Calculated properties

- face-centered cubic Ni, neutral interstitial Ni, 27 atoms/cell: r²SCAN density of states within about 0.4 eV of the Fermi level 1.185 states/eV per atom, spin polarisation near the Fermi level -73.92 %, net spin moment of the cell 19.83 μB, largest spin moment on one atom 0.737 μB
- W2MoVS8 in Imm2: r²SCAN (remark: doubtful) density of states within about 0.4 eV of the Fermi level 0.253 states/eV per atom
- VRh7 in Fm-3m, neutral vacancy on the vanadium sublattice, 32 atoms/cell: HSE06 density of states within about 0.4 eV of the Fermi level 0.745 states/eV per atom
- Ru3Rh in P-6m2, Ag replacing Ru (site 3 of 5), 11.1% Ag-doped: SCAN density of states within about 0.4 eV of the Fermi level 0.856 states/eV per atom
- ScNi2Al2 in P4/nmm: PBEsol density of states within about 0.4 eV of the Fermi level 0.669 states/eV per atom
- Y4LuP5 in I4/m: LDA density of states within about 0.4 eV of the Fermi level 0.128 states/eV per atom
- MnPd14Cu in P4/mmm: PBEsol density of states within about 0.4 eV of the Fermi level 1.376 states/eV per atom, spin polarisation near the Fermi level 6.05 %, largest spin moment on one atom 3.891 μB
- La6As3Bi2Sb in C2/m: WC density of states within about 0.4 eV of the Fermi level 0.191 states/eV per atom
- TiMoSi in P31m: r²SCAN+SOC density of states within about 0.4 eV of the Fermi level 0.780 states/eV per atom
- Fe13Ge3 in Pm-3m: r²SCAN density of states within about 0.4 eV of the Fermi level 0.642 states/eV per atom, spin polarisation near the Fermi level -44.19 %, largest spin moment on one atom 2.875 μB
- HfPd3 in Pm-3m, neutral vacancy on the Pd sublattice, 32 atoms/cell: PBEsol (remark: doubtful) density of states within about 0.4 eV of the Fermi level 0.423 states/eV per atom
- K2NaZnF6 in I4/m, Rb replacing K, 1 out of 6: r²SCAN (remark: doubtful) density of states within about 0.4 eV of the Fermi level 0.531 states/eV per atom
- Pd3Cu2 in C2/m: HSE06 (remark: doubtful: the k-mesh, or the interpolation on it, may be too coarse) density of states within about 0.4 eV of the Fermi level 0.597 states/eV per atom
- SrAgZn in P-62m: HSE12s density of states within about 0.4 eV of the Fermi level 0.554 states/eV per atom
- RhCo3 in Pm-3m: r²SCAN density of states within about 0.4 eV of the Fermi level 0.801 states/eV per atom, spin polarisation near the Fermi level -61.48 %, largest spin moment on one atom 2.091 μB
- V2CoGa in P4/mmm, neutral antisite Co on the Ga sublattice, 32 atoms/cell: SOGGA11 density of states within about 0.4 eV of the Fermi level 1.207 states/eV per atom